[MACE-MPA-0 (machine-learned potential)] Sn5Ge [No. 1], In at the Sn position (site 8 of 10), 1-in-20 replacement: substitution energy = 0.11 eV
[DFT (LDA)] alpha-lithium metaborate, N at the O position (4-fold site), 1-in-16 replacement: net spin moment of the cell = 1 μB, largest spin moment on one atom = 0.408 μB
[DFT-PBEsol] W3MoO12 [No. 75], vanadium at the W position (site 1 of 3), 1-in-6 replacement: substitution energy = 1.91 eV
[DFT-PBEsol] (110)-oriented indium disilicate surface [No. 12], d_slab = 10.4 Å: ionization energy = 7.32 eV
[MACE-MPA-0+D3(BJ) (machine-learned potential)] Zn2SiO4 [I-42d], neutral H interstitial, 28-atom cell, from the pure elements: formation energy = 0.49 eV
[revPBE] LaTaO4 [C2/m], (001) surface, 14.2 Å film: theoretical band gap = 3.60 eV
[DFT-r2SCAN] Al7PAs6 [Cm], Cd substituting for Al (site 1 of 4), 1 in 14 (remark: doubtful: it includes the strain energy of another functional's geometry): substitution energy = 1.84 eV
[DFT-PBEsol] YPtCd [No. 107]: lowest optical phonon at the zone centre (negative if imaginary) = 89.21 cm⁻¹
[DFT-PBE] Na2CaOF2 [No. 123], neutral Ca vacancy, 24-atom supercell, referenced to the pure elements: formation energy = 8.68 eV
[HSEsol] SiGe [P-3m1], (11-20) surface, 7.9 Å film, hydrogen-capped: ionization energy = 5.19 eV
[DFT-PBEsol] BeZn4SeTe4 [Cm], Ga substituting for Zn (site 4 of 4), 1 in 12: lattice constant a = 7.257 Å, lattice constant b = 4.187 Å, lattice constant c = 17.28 Å, mean distance from the doped site to its 4 nearest neighbours = 2.694 Å, change in volume per atom = 1.312 %
[PBE+U] iron [No. 139]: density of states within about 0.4 eV of the Fermi level = 0.611 states/eV per atom, largest spin moment on one atom = 2.978 μB; vs lab value: Fe (fcc, Fm-3m): ordered moment 0.7 μB (for Fe, metastable fcc phase)
[DFT-PBEsol] GeSiN2O [P21], (001) surface, 14.4 Å film: electron affinity = 3.77 eV
[DFT-PBE] HfZr3NbN5 [No. 8], neutral N vacancy (next to 1 Hf and 5 Zr), supercell size: 30 atoms: density of states within about 0.4 eV of the Fermi level = 0.353 states/eV per atom
[MS2] Ge3Si3N8 [No. 146], neutral N vacancy (next to 3 Ge), 28-atom supercell, referenced to the pure elements (remark: doubtful: it includes the strain energy of another functional's geometry): formation energy = 2.50 eV
[LAK] CsKCl2 [P21/m], neutral Cl vacancy (7-fold site), 32-atom cell, from the pure elements (remark: doubtful: it includes the strain energy of another functional's geometry): formation energy = 4.77 eV